Relaxed structures from a DFT study of interstitial H in ZnSe (F-43m)

They can include metastable forms and reference structures, such as a clean host or a free molecule. Learned potentials proposed many of the starting structures, and made any amorphous part.

A periodic cell (HSe108Zn108, charge -1), relaxed in HSE06:
217
Lattice="0 16.9995 0 -16.9995 0 0 0 0 16.9995" pbc="T T T"
Zn -5.664 0.007 0.003
Zn -14.17 2.827 0.004
Zn -16.997 5.664 0
Zn -11.337 5.67 -0.001
Zn -14.169 8.513 0.003
Zn -11.346 11.334 0.003
Zn -5.666 11.33 0
Zn -11.336 16.991 -0.002
Zn -16.955 11.394 0.066
Zn -14.226 14.114 0.06
Se -1.462 15.62 1.315
Se -15.583 1.412 1.417
Se -9.919 1.416 1.411
Se -4.259 1.436 1.408
Se -12.748 4.248 1.413
Se -1.416 4.25 1.412
Se -7.093 4.258 1.412
Se -15.579 7.08 1.413
Se -9.926 7.092 1.414
Se -4.254 7.079 1.413
Se -12.768 9.935 1.425
Se -7.087 9.911 1.414
Se -1.407 9.887 1.382
Se -9.919 12.746 1.417
Se -4.252 12.738 1.415
Se -12.746 15.573 1.403
Se -7.099 15.583 1.398
Se -15.689 12.859 1.523
Zn -14.135 0.006 2.823
Zn -11.327 2.838 2.832
Zn -5.672 2.837 2.826
Zn -0.006 2.829 2.839
Zn -14.167 5.664 2.831
Zn -8.51 5.672 2.829
Zn -2.835 5.664 2.832
Zn -11.348 8.514 2.829
Zn -5.682 8.485 2.836
Zn -0.001 8.501 2.834
Zn -2.865 11.246 2.8
Zn -8.501 11.33 2.836
Zn -14.232 11.394 2.789
Zn -5.699 14.148 2.818
Zn -11.34 14.166 2.837
Zn -8.501 16.998 2.831
Zn -2.835 16.977 2.832
Zn -0.374 14.489 3.207
Se -7.099 1.432 4.247
Se -15.578 4.25 4.25
Se -9.916 4.256 4.25
Se -12.739 7.072 4.246
Se -1.416 7.078 4.25
Se -15.548 9.887 4.24
Se -9.916 9.909 4.25
Se -1.416 12.516 4.249
Se -12.746 12.733 4.244
Se -9.916 15.582 4.25
Se -4.352 15.62 4.205
Se -12.734 1.431 4.253
Se -1.417 1.425 4.25
Se -4.254 4.25 4.25
Se -7.094 7.072 4.254
Se -4.284 9.887 4.259
Se -7.087 12.733 4.255
H -1.421 15.45 4.255
Se -15.482 15.62 4.296
Zn -2.47 14.479 5.303
Zn -5.699 0.006 5.677
Zn -14.161 2.837 5.674
Zn -8.506 2.838 5.668
Zn -2.828 2.829 5.662
Zn -11.323 5.672 5.671
Zn -5.666 5.664 5.669
Zn 0.001 5.664 5.668
Zn -14.151 8.485 5.664
Zn -8.484 8.515 5.671
Zn -2.832 8.501 5.666
Zn -16.966 11.246 5.699
Zn -11.332 11.33 5.663
Zn -5.601 11.395 5.709
Zn -14.134 14.147 5.682
Zn -8.493 14.166 5.663
Zn -11.332 16.998 5.669
Zn 0.001 16.977 5.669
Se -4.143 12.861 6.976
Se -15.574 1.436 7.092
Se -9.914 1.417 7.088
Se -4.25 1.412 7.083
Se -7.084 4.249 7.087
Se -1.417 4.25 7.088
Se -12.74 4.258 7.087
Se -15.579 7.079 7.087
Se -9.906 7.092 7.085
Se -4.253 7.08 7.086
Se -12.745 9.911 7.086
Se -7.063 9.936 7.074
Se -1.426 9.888 7.117
Se -15.581 12.738 7.085
Se -9.914 12.746 7.083
Se -12.735 15.583 7.102
Se -7.087 15.574 7.097
Se -1.371 15.62 7.185
Zn -2.876 11.394 8.434
Zn -5.607 14.117 8.44
Zn -14.169 0.007 8.498
Zn -2.844 0.006 8.533
Zn -16.993 2.837 8.505
Zn -11.33 2.834 8.502
Zn -5.663 2.827 8.496
Zn -14.163 5.667 8.503
Zn -8.495 5.671 8.501
Zn -2.835 5.664 8.5
Zn -11.327 8.503 8.503
Zn -5.663 8.514 8.496
Zn -0.002 8.485 8.515
Zn -14.166 11.33 8.5
Zn -8.486 11.335 8.496
Zn -16.984 14.148 8.533
Zn -11.323 14.162 8.507
Zn -8.497 16.992 8.502
Se -12.745 1.419 9.921
Se -7.084 1.417 9.917
Se -1.413 1.432 9.932
Se -4.253 4.249 9.918
Se -15.578 4.258 9.926
Se -9.914 4.254 9.918
Se -12.745 7.086 9.92
Se -7.08 7.09 9.913
Se -1.42 7.073 9.927
Se -15.58 9.911 9.921
Se -9.91 9.921 9.916
Se -4.241 9.936 9.896
Se -12.746 12.745 9.92
Se -1.422 12.733 9.92
Se -7.067 12.757 9.9
Se -15.564 15.583 9.932
Se -9.913 15.582 9.924
Se -4.264 15.574 9.92
Zn -11.331 -0.001 11.335
Zn -14.164 2.833 11.336
Zn -8.498 2.834 11.331
Zn -2.835 2.838 11.34
Zn -16.995 5.672 11.343
Zn -11.331 5.668 11.335
Zn -5.667 5.671 11.329
Zn -14.163 8.503 11.338
Zn -8.498 8.503 11.331
Zn -2.837 8.514 11.318
Zn -11.33 11.332 11.335
Zn -5.663 11.335 11.319
Zn -0.003 11.33 11.334
Zn -14.159 14.161 11.343
Zn -8.49 14.158 11.323
Zn -2.83 14.166 11.326
Zn -16.997 16.998 11.334
Zn -5.669 16.992 11.331
Se -9.916 1.421 12.75
Se -4.255 1.417 12.748
Se -7.084 4.254 12.747
Se -1.416 4.256 12.75
Se -9.916 7.087 12.749
Se -4.252 7.092 12.739
Se -7.082 9.921 12.744
Se -1.417 9.909 12.75
Se -4.249 12.746 12.747
Se -9.916 12.751 12.749
Se -7.091 15.582 12.747
Se -1.416 15.582 12.75
Se -15.578 1.417 12.752
Se -12.748 4.254 12.752
Se -15.581 7.092 12.759
Se -12.75 9.921 12.755
Se -15.583 12.746 12.752
Se -12.742 15.582 12.753
Zn -8.502 -0.001 14.165
Zn -11.335 2.834 14.168
Zn -5.669 2.834 14.164
Zn 0.001 2.838 14.16
Zn -14.165 5.67 14.171
Zn -8.501 5.668 14.165
Zn -2.838 5.672 14.156
Zn -16.995 8.514 14.181
Zn -11.335 8.502 14.168
Zn -5.669 8.503 14.161
Zn -14.169 11.334 14.18
Zn -8.502 11.332 14.164
Zn -2.83 11.33 14.165
Zn -11.342 14.158 14.175
Zn -5.674 14.162 14.157
Zn -0.003 14.166 14.174
Zn -14.164 16.991 14.169
Zn -2.836 16.998 14.166
Se -12.749 1.417 15.582
Se -7.088 1.419 15.578
Se -1.42 1.431 15.568
Se -15.579 4.248 15.582
Se -9.919 4.254 15.582
Se -4.254 4.258 15.573
Se -12.752 7.09 15.585
Se -7.087 7.086 15.579
Se -1.413 7.072 15.572
Se -15.591 9.935 15.602
Se -9.921 9.921 15.583
Se -4.252 9.911 15.578
Se -7.086 12.745 15.58
Se -1.411 12.733 15.579
Se -12.764 12.757 15.598
Se -15.569 15.573 15.58
Se -9.919 15.582 15.575
Se -4.268 15.583 15.568
Zn -16.989 0.006 16.968
Zn -8.502 2.833 16.997
Zn -2.84 2.837 16.995
Zn -5.67 5.667 16.996
Zn -8.505 8.503 16.996
Zn -2.831 8.485 16.984
Zn -2.848 14.147 16.968
Zn -8.51 14.161 16.992

A periodic cell (HSe108Zn108, charge +1), relaxed in HSE06:
217
Lattice="0 16.9995 0 -16.9995 0 0 0 0 16.9995" pbc="T T T"
Zn -5.705 0.005 0.026
Zn -8.504 2.836 -0.001
Zn -2.831 2.851 0.002
Zn -5.671 5.666 -0.001
Zn -14.163 8.495 -0.001
Zn -16.994 11.294 0.026
Zn -11.333 11.328 -0.001
Zn -14.148 14.168 0.002
H -2.04 14.963 0.806
Se -9.918 1.42 1.415
Se -4.257 1.423 1.41
Se -15.544 1.455 1.437
Se -12.737 4.262 1.422
Se -7.087 4.252 1.415
Se -1.415 4.255 1.418
Se -15.579 7.081 1.415
Se -9.919 7.08 1.42
Se -4.253 7.079 1.417
Se -12.747 9.912 1.415
Se -7.108 9.891 1.429
Se -1.418 9.892 1.415
Se -15.576 12.742 1.41
Se -9.92 12.747 1.417
Se -4.296 12.703 1.443
Se -12.745 15.584 1.418
Se -7.107 15.581 1.415
Se -1.189 15.811 1.645
Zn -14.134 0.008 2.842
Zn -8.515 0.01 2.844
Zn -11.326 2.841 2.837
Zn -5.68 2.846 2.839
Zn -16.991 2.865 2.842
Zn -14.158 5.674 2.837
Zn -8.501 5.668 2.836
Zn -2.835 5.669 2.838
Zn -16.989 8.484 2.844
Zn -11.331 8.499 2.836
Zn -5.666 8.49 2.839
Zn -14.153 11.319 2.839
Zn -8.51 11.333 2.839
Zn -2.807 11.294 2.839
Zn -11.33 14.164 2.838
Zn -5.705 14.192 2.839
Zn -2.914 0.118 2.952
Zn -16.882 14.085 2.951
Se -4.251 9.916 4.25
Se -7.083 12.748 4.25
Se -12.738 1.426 4.259
Se -7.084 1.417 4.25
Se -1.396 1.457 4.291
Se -15.573 4.262 4.259
Se -9.912 4.253 4.254
Se -4.251 4.251 4.251
Se -12.746 7.087 4.254
Se -7.084 7.082 4.253
Se -1.418 7.081 4.253
Se -15.582 9.915 4.25
Se -9.917 9.916 4.253
Se -12.748 12.748 4.251
Se -1.424 12.742 4.257
Se -15.543 15.603 4.29
Se -9.918 15.582 4.253
Se -4.258 15.576 4.257
Zn -16.991 0.008 5.699
Zn -11.326 0.003 5.674
Zn -5.68 0.006 5.68
Zn -14.159 2.84 5.674
Zn -8.5 2.838 5.671
Zn -2.841 2.864 5.698
Zn -16.996 5.674 5.674
Zn -11.33 5.669 5.67
Zn -5.67 5.668 5.67
Zn -14.162 8.5 5.671
Zn -8.501 8.499 5.669
Zn -2.834 8.495 5.67
Zn -16.994 11.319 5.68
Zn -11.332 11.33 5.67
Zn -5.667 11.332 5.67
Zn -14.136 14.158 5.697
Zn -8.504 14.165 5.67
Zn -2.831 14.168 5.685
Se -15.573 1.426 7.095
Se -9.912 1.42 7.086
Se -4.251 1.417 7.084
Se -12.745 4.254 7.088
Se -7.082 4.251 7.085
Se -1.411 4.263 7.096
Se -15.579 7.087 7.086
Se -9.915 7.085 7.085
Se -4.252 7.083 7.083
Se -12.748 9.917 7.085
Se -7.083 9.917 7.081
Se -1.419 9.912 7.085
Se -15.582 12.748 7.084
Se -9.916 12.748 7.083
Se -4.25 12.749 7.084
Se -12.736 15.588 7.096
Se -7.087 15.581 7.085
Se -1.415 15.584 7.088
Zn -14.158 0.003 8.507
Zn -8.501 0.002 8.502
Zn -2.835 0.004 8.503
Zn -16.996 2.841 8.507
Zn -11.33 2.837 8.503
Zn -5.67 2.836 8.501
Zn -14.163 5.669 8.503
Zn -8.5 5.667 8.501
Zn -2.837 5.672 8.505
Zn -16.997 8.498 8.502
Zn -11.332 8.499 8.501
Zn -5.671 8.498 8.498
Zn -14.163 11.33 8.501
Zn -8.502 11.329 8.498
Zn -2.835 11.328 8.5
Zn -16.995 14.164 8.503
Zn -11.328 14.162 8.505
Zn -5.671 14.165 8.5
Se -12.746 1.42 9.92
Se -7.084 1.419 9.915
Se -1.417 1.42 9.914
Se -15.579 4.253 9.92
Se -9.914 4.252 9.918
Se -4.251 4.25 9.917
Se -12.747 7.085 9.918
Se -7.083 7.083 9.916
Se -1.413 7.08 9.914
Se -15.58 9.916 9.915
Se -9.916 9.916 9.916
Se -4.252 9.914 9.913
Se -12.749 12.748 9.917
Se -7.085 12.747 9.913
Se -1.417 12.747 9.913
Se -15.579 15.582 9.914
Se -9.919 15.586 9.914
Se -4.253 15.583 9.913
Zn -16.989 0.01 11.317
Zn -11.331 0.003 11.332
Zn -5.666 0.005 11.323
Zn -14.161 2.838 11.333
Zn -8.501 2.835 11.332
Zn -2.834 2.837 11.329
Zn -16.997 5.668 11.332
Zn -11.332 5.667 11.333
Zn -5.671 5.664 11.331
Zn -14.164 8.499 11.332
Zn -8.503 8.496 11.33
Zn -2.841 8.484 11.318
Zn -16.994 11.333 11.323
Zn -11.335 11.329 11.331
Zn -5.675 11.324 11.324
Zn -14.162 14.165 11.329
Zn -8.515 14.158 11.318
Zn -2.843 14.156 11.316
Se -15.582 1.417 12.749
Se -9.917 1.419 12.749
Se -4.251 1.416 12.749
Se -1.418 4.252 12.746
Se -15.58 7.082 12.749
Se -9.916 7.083 12.75
Se -4.252 7.08 12.748
Se -7.085 9.914 12.747
Se -1.404 9.891 12.724
Se -15.583 12.748 12.749
Se -9.919 12.747 12.748
Se -4.254 12.745 12.746
Se -12.747 15.581 12.746
Se -7.108 15.595 12.725
Se -1.418 15.582 12.725
Se -7.082 4.247 12.75
Se -12.748 4.251 12.751
Se -12.752 9.917 12.75
Zn -2.807 0.006 14.128
Zn -2.838 11.274 14.108
Zn -16.994 14.192 14.128
Zn -5.725 14.162 14.108
Zn -14.153 0.006 14.152
Zn -8.509 0.005 14.167
Zn -16.994 2.846 14.152
Zn -11.332 2.836 14.163
Zn -5.667 2.837 14.166
Zn -14.163 5.668 14.163
Zn -8.502 5.664 14.162
Zn -2.834 5.666 14.162
Zn -16.994 8.49 14.167
Zn -11.335 8.498 14.162
Zn -5.675 8.49 14.158
Zn -14.163 11.332 14.166
Zn -8.509 11.324 14.158
Zn -11.333 14.165 14.162
Se -1.39 12.703 15.536
Se -4.296 15.609 15.536
Se -12.748 1.417 15.581
Se -7.083 1.416 15.582
Se -1.424 1.424 15.575
Se -9.916 4.25 15.581
Se -15.582 4.251 15.581
Se -4.25 4.25 15.583
Se -12.749 7.083 15.581
Se -7.085 7.08 15.581
Se -1.417 7.079 15.58
Se -15.583 9.916 15.582
Se -9.919 9.914 15.581
Se -4.254 9.913 15.579
Se -12.749 12.749 15.583
Se -7.086 12.745 15.579
Se -15.575 15.575 15.575
Se -9.92 15.583 15.58
Zn -3.268 13.731 16.564
Zn -16.883 0.116 16.917
Zn -11.33 0.004 16.997
Zn -14.136 2.863 16.992
Zn -16.995 5.669 16.997
Zn -11.328 5.671 16.995
Zn -8.515 8.484 16.991
Zn -2.843 8.482 16.99
Zn -5.725 11.274 16.995
Zn -8.517 14.156 16.99

A periodic cell (HSe108Zn108, net moment 1 μB), relaxed in HSE06:
217
Lattice="0 16.9995 0 -16.9995 0 0 0 0 16.9995" pbc="T T T"
Zn -5.705 0.006 0.023
Zn -2.831 2.851 0.002
Zn -5.671 5.666 -0.001
Zn -16.993 11.294 0.023
Zn -11.333 11.328 -0.001
Zn -14.149 14.168 0.002
H -2.036 14.965 0.78
Se -9.918 1.42 1.416
Se -4.258 1.424 1.409
Se -15.54 1.459 1.437
Se -12.736 4.264 1.423
Se -7.087 4.252 1.415
Se -1.415 4.255 1.418
Se -15.579 7.081 1.416
Se -9.919 7.08 1.42
Se -4.253 7.079 1.416
Se -12.747 9.912 1.415
Se -7.109 9.89 1.429
Se -1.418 9.892 1.415
Se -15.575 12.741 1.409
Se -9.92 12.746 1.416
Se -4.299 12.7 1.446
Se -12.744 15.584 1.418
Se -7.107 15.582 1.415
Se -1.19 15.809 1.64
Zn -14.134 0.008 2.842
Zn -8.515 0.009 2.843
Zn -11.326 2.841 2.837
Zn -5.68 2.846 2.839
Zn -16.991 2.865 2.842
Zn -14.158 5.673 2.837
Zn -8.501 5.668 2.836
Zn -2.835 5.669 2.837
Zn -16.99 8.484 2.843
Zn -11.331 8.499 2.836
Zn -5.667 8.49 2.838
Zn -14.154 11.32 2.839
Zn -8.509 11.332 2.838
Zn -2.81 11.294 2.84
Zn -11.33 14.164 2.837
Zn -5.705 14.189 2.84
Zn -2.913 0.115 2.948
Zn -16.884 14.086 2.947
Se -15.582 9.915 4.25
Se -12.737 1.426 4.26
Se -7.084 1.417 4.25
Se -1.396 1.456 4.289
Se -15.573 4.262 4.26
Se -9.912 4.253 4.254
Se -4.251 4.251 4.251
Se -12.746 7.087 4.254
Se -7.084 7.081 4.253
Se -1.417 7.081 4.253
Se -9.918 9.915 4.253
Se -4.251 9.914 4.252
Se -12.748 12.748 4.251
Se -7.086 12.748 4.252
Se -1.424 12.741 4.256
Se -15.543 15.603 4.289
Se -9.919 15.582 4.253
Se -4.258 15.576 4.256
Zn -16.991 0.008 5.698
Zn -11.326 0.003 5.674
Zn -5.679 0.005 5.679
Zn -14.159 2.84 5.674
Zn -8.499 2.837 5.671
Zn -2.841 2.863 5.696
Zn -16.996 5.673 5.674
Zn -11.33 5.669 5.67
Zn -5.67 5.667 5.67
Zn -14.162 8.5 5.671
Zn -8.501 8.499 5.668
Zn -2.834 8.494 5.671
Zn -16.994 11.32 5.679
Zn -11.332 11.33 5.669
Zn -5.667 11.332 5.67
Zn -14.137 14.159 5.696
Zn -8.505 14.165 5.671
Zn -2.831 14.168 5.684
Se -15.573 1.426 7.095
Se -9.912 1.421 7.086
Se -4.251 1.418 7.084
Se -12.745 4.254 7.088
Se -7.082 4.251 7.084
Se -1.411 4.262 7.096
Se -15.579 7.087 7.086
Se -9.915 7.084 7.085
Se -4.252 7.082 7.084
Se -12.748 9.917 7.084
Se -7.083 9.916 7.081
Se -1.418 9.912 7.085
Se -15.582 12.748 7.084
Se -9.917 12.747 7.084
Se -4.25 12.749 7.083
Se -12.737 15.589 7.096
Se -7.087 15.581 7.085
Se -1.415 15.584 7.088
Zn -14.159 0.003 8.507
Zn -8.501 0.002 8.502
Zn -2.835 0.004 8.502
Zn -16.996 2.841 8.507
Zn -11.33 2.836 8.503
Zn -5.67 2.836 8.501
Zn -14.163 5.669 8.502
Zn -8.5 5.667 8.5
Zn -2.837 5.671 8.505
Zn -16.997 8.499 8.502
Zn -11.332 8.499 8.5
Zn -5.671 8.498 8.498
Zn -14.163 11.33 8.501
Zn -8.502 11.329 8.498
Zn -2.834 11.328 8.499
Zn -16.995 14.164 8.502
Zn -11.328 14.162 8.505
Zn -5.671 14.165 8.499
Se -12.746 1.42 9.92
Se -7.084 1.42 9.915
Se -1.417 1.42 9.914
Se -15.579 4.253 9.92
Se -9.915 4.252 9.918
Se -4.252 4.25 9.916
Se -12.747 7.084 9.918
Se -7.084 7.083 9.916
Se -1.413 7.08 9.913
Se -15.579 9.915 9.915
Se -9.916 9.916 9.916
Se -4.252 9.914 9.913
Se -12.749 12.747 9.916
Se -7.085 12.747 9.913
Se -1.416 12.746 9.913
Se -15.579 15.582 9.914
Se -9.919 15.586 9.913
Se -4.253 15.583 9.913
Zn -16.99 0.009 11.318
Zn -11.331 0.002 11.332
Zn -5.667 0.005 11.323
Zn -14.162 2.837 11.333
Zn -8.501 2.835 11.332
Zn -2.834 2.837 11.328
Zn -16.997 5.668 11.332
Zn -11.332 5.667 11.332
Zn -5.671 5.664 11.331
Zn -14.164 8.498 11.332
Zn -8.503 8.496 11.329
Zn -2.841 8.484 11.318
Zn -16.994 11.333 11.323
Zn -11.335 11.329 11.331
Zn -5.675 11.325 11.324
Zn -14.162 14.165 11.328
Zn -8.515 14.159 11.318
Zn -2.842 14.157 11.317
Se -15.582 1.417 12.748
Se -9.918 1.42 12.748
Se -4.251 1.418 12.747
Se -7.083 4.248 12.749
Se -12.748 4.251 12.75
Se -1.418 4.252 12.745
Se -15.579 7.082 12.748
Se -9.916 7.083 12.749
Se -4.252 7.08 12.747
Se -12.751 9.916 12.749
Se -7.086 9.914 12.747
Se -1.404 9.891 12.724
Se -15.581 12.748 12.747
Se -9.92 12.747 12.747
Se -4.254 12.745 12.745
Se -12.747 15.581 12.745
Se -7.108 15.595 12.724
Se -1.418 15.582 12.726
Zn -2.81 0.006 14.129
Zn -2.836 11.276 14.11
Zn -16.993 14.189 14.128
Zn -5.723 14.162 14.11
Zn -14.154 0.005 14.153
Zn -8.509 0.005 14.166
Zn -16.994 2.846 14.153
Zn -11.331 2.836 14.163
Zn -5.668 2.837 14.165
Zn -14.163 5.668 14.163
Zn -8.502 5.664 14.162
Zn -2.834 5.666 14.161
Zn -16.994 8.49 14.166
Zn -11.335 8.498 14.162
Zn -5.675 8.491 14.158
Zn -14.163 11.332 14.165
Zn -8.508 11.325 14.158
Zn -11.333 14.165 14.161
Se -1.388 12.701 15.535
Se -4.298 15.611 15.535
Se -12.748 1.418 15.581
Se -7.085 1.418 15.581
Se -1.423 1.424 15.575
Se -15.581 4.252 15.581
Se -9.917 4.251 15.58
Se -4.25 4.25 15.582
Se -12.749 7.083 15.58
Se -7.085 7.08 15.58
Se -1.416 7.079 15.579
Se -15.581 9.914 15.581
Se -9.92 9.914 15.58
Se -4.254 9.912 15.578
Se -12.749 12.749 15.582
Se -7.087 12.745 15.578
Se -15.576 15.576 15.575
Se -9.92 15.583 15.579
Zn -3.252 13.746 16.582
Zn -16.881 0.118 16.92
Zn -11.33 0.004 16.997
Zn -8.504 2.837 16.998
Zn -14.135 2.865 16.991
Zn -16.995 5.669 16.997
Zn -11.328 5.672 16.995
Zn -14.162 8.495 16.998
Zn -8.515 8.484 16.991
Zn -2.842 8.483 16.99
Zn -5.724 11.275 16.996
Zn -8.516 14.157 16.99

A periodic cell (HSe108Zn108, charge +1), relaxed in HSE06:
217
Lattice="0 16.9995 0 -16.9995 0 0 0 0 16.9995" pbc="T T T"
Zn -5.673 0.01 0.002
Zn -8.501 2.844 -0.001
Zn -2.841 2.852 0.003
Zn -11.334 5.678 -0.001
Zn -5.673 5.674 0
Zn -0.002 5.676 -0.002
Zn -14.169 8.505 0.002
Zn -8.504 8.506 0
Zn -11.326 11.337 0.003
Zn -8.502 14.177 -0.002
Se -15.581 1.43 1.415
Se -9.916 1.428 1.417
Se -4.252 1.426 1.419
Se -12.751 4.263 1.417
Se -7.086 4.259 1.418
Se -1.419 4.263 1.417
Se -15.586 7.092 1.419
Se -9.919 7.092 1.418
Se -4.254 7.091 1.418
Se -12.752 9.926 1.419
Se -7.087 9.925 1.418
Se -1.412 9.919 1.412
Se -15.538 12.733 1.372
Se -9.915 12.759 1.417
Se -4.26 12.766 1.412
Se -12.749 15.597 1.415
Se -7.086 15.592 1.419
Se -1.445 15.638 1.373
Zn -16.568 14.609 2.402
Zn -8.502 0.014 2.835
Zn -14.111 0.068 2.832
Zn -5.673 2.846 2.835
Zn -16.993 2.86 2.827
Zn -11.321 2.858 2.828
Zn -14.165 5.676 2.835
Zn -8.508 5.671 2.832
Zn -2.841 5.673 2.834
Zn -11.332 8.505 2.835
Zn -5.7 8.479 2.828
Zn -0.005 8.491 2.838
Zn -2.953 11.225 2.755
Zn -8.506 11.338 2.834
Zn -11.319 14.185 2.827
Zn -5.688 14.174 2.839
Zn -2.842 0.047 2.862
Zn -14.131 11.336 2.862
H -0.803 13.381 3.637
Se -15.578 9.919 4.246
Se -4.26 15.6 4.246
Se -7.088 1.43 4.251
Se -12.728 1.451 4.265
Se -1.418 1.45 4.251
Se -15.583 4.263 4.253
Se -9.917 4.262 4.256
Se -4.256 4.261 4.252
Se -12.749 7.091 4.251
Se -7.099 7.08 4.259
Se -1.421 7.088 4.254
Se -9.917 9.922 4.252
Se -4.293 9.886 4.274
Se -12.728 12.76 4.251
Se -7.091 12.758 4.254
Se -15.539 15.638 4.279
Se -9.916 15.595 4.253
Se -1.648 12.531 4.481
Zn -11.326 0.009 5.675
Zn -5.683 0.023 5.675
Zn -0.029 0.047 5.675
Zn -8.505 2.843 5.672
Zn -14.17 2.852 5.674
Zn -2.847 2.858 5.68
Zn -11.335 5.674 5.672
Zn -5.677 5.668 5.673
Zn -0.001 5.673 5.674
Zn -14.156 8.496 5.675
Zn -8.51 8.501 5.673
Zn -2.845 8.477 5.678
Zn -11.32 11.332 5.68
Zn -5.702 11.334 5.678
Zn -14.131 14.149 5.675
Zn -8.506 14.178 5.674
Zn -16.921 11.225 5.787
Zn -2.954 14.257 5.788
Se -15.585 1.426 7.085
Se -9.918 1.427 7.089
Se -4.253 1.427 7.086
Se -12.752 4.26 7.089
Se -7.09 4.255 7.09
Se -1.418 4.261 7.089
Se -15.584 7.091 7.087
Se -9.923 7.089 7.09
Se -4.262 7.081 7.096
Se -12.752 9.925 7.086
Se -7.098 9.916 7.096
Se -1.441 9.886 7.126
Se -4.293 12.738 7.127
Se -15.578 12.766 7.093
Se -9.917 12.76 7.089
Se -12.752 15.593 7.086
Se -7.087 15.594 7.087
Se -1.412 15.6 7.093
Zn -14.169 0.01 8.506
Zn -8.504 0.012 8.506
Zn -2.842 0.023 8.516
Zn -11.335 2.843 8.505
Zn -5.674 2.842 8.507
Zn -0.002 2.846 8.506
Zn -14.166 5.674 8.506
Zn -8.506 5.673 8.506
Zn -2.84 5.668 8.511
Zn -16.994 8.478 8.533
Zn -11.336 8.504 8.507
Zn -5.677 8.501 8.51
Zn -14.156 11.337 8.516
Zn -8.51 11.339 8.511
Zn -2.845 11.334 8.535
Zn -11.332 14.177 8.506
Zn -5.7 14.183 8.534
Zn -0.005 14.174 8.521
Se -12.753 1.425 9.917
Se -7.087 1.425 9.921
Se -1.418 1.43 9.921
Se -15.584 4.259 9.919
Se -9.921 4.257 9.921
Se -4.257 4.255 9.923
Se -12.753 7.091 9.921
Se -7.091 7.088 9.924
Se -1.425 7.08 9.932
Se -15.584 9.925 9.921
Se -9.923 9.922 9.923
Se -4.262 9.916 9.931
Se -12.749 12.761 9.921
Se -7.099 12.753 9.933
Se -1.421 12.758 9.924
Se -15.586 15.592 9.92
Se -9.92 15.594 9.919
Se -4.254 15.594 9.921
Zn -11.334 0.013 11.334
Zn -5.673 0.012 11.337
Zn -0.002 0.014 11.335
Zn -14.165 2.844 11.334
Zn -8.504 2.843 11.337
Zn -2.839 2.843 11.338
Zn -11.335 5.675 11.337
Zn -5.673 5.673 11.339
Zn 0.001 5.671 11.341
Zn -14.166 8.506 11.337
Zn -8.506 8.505 11.339
Zn -2.84 8.501 11.344
Zn -11.335 11.34 11.338
Zn -5.678 11.339 11.344
Zn -0.001 11.338 11.339
Zn -14.165 14.177 11.336
Zn -8.508 14.18 11.341
Zn -2.841 14.178 11.339
Se -15.584 1.428 12.749
Se -1.423 4.262 12.75
Se -15.583 12.759 12.749
Se -9.917 12.756 12.75
Se -12.751 15.594 12.749
Se -1.419 15.595 12.749
Se -9.919 1.426 12.752
Se -4.256 1.427 12.752
Se -12.752 4.259 12.752
Se -7.088 4.257 12.754
Se -15.584 7.092 12.753
Se -9.921 7.091 12.754
Se -4.257 7.089 12.757
Se -12.752 9.923 12.751
Se -7.09 9.922 12.757
Se -1.418 9.922 12.75
Se -4.256 12.76 12.75
Se -7.086 15.594 12.753
Zn -14.161 0.018 14.16
Zn -8.501 0.014 14.167
Zn -2.841 0.009 14.16
Zn -11.332 2.846 14.166
Zn -5.672 2.843 14.168
Zn -16.994 2.858 14.154
Zn -14.165 5.678 14.167
Zn -8.504 5.675 14.169
Zn -2.839 5.674 14.168
Zn -11.335 8.507 14.168
Zn -5.674 8.504 14.17
Zn -0.002 8.505 14.165
Zn -14.17 11.337 14.159
Zn -8.505 11.34 14.168
Zn -2.847 11.332 14.154
Zn -16.993 14.185 14.152
Zn -11.321 14.184 14.154
Zn -5.673 14.177 14.165
Se -12.75 1.429 15.583
Se -7.083 1.425 15.586
Se -1.432 1.451 15.561
Se -15.584 4.263 15.584
Se -9.919 4.259 15.586
Se -4.256 4.26 15.585
Se -12.753 7.095 15.586
Se -7.087 7.091 15.587
Se -1.418 7.091 15.582
Se -15.585 9.926 15.586
Se -9.918 9.923 15.585
Se -4.253 9.925 15.585
Se -12.727 12.747 15.561
Se -7.088 12.761 15.582
Se -1.418 12.76 15.561
Se -15.581 15.597 15.582
Se -9.916 15.594 15.584
Se -4.252 15.593 15.586
Zn 0.001 0.067 16.945
Zn -14.11 14.181 16.943
Zn -11.327 0.018 16.994
Zn -14.161 2.852 16.994
Zn -2.842 8.496 16.989
Zn -5.683 11.336 16.989
Zn -0.029 11.336 16.964
Zn -2.842 14.149 16.964
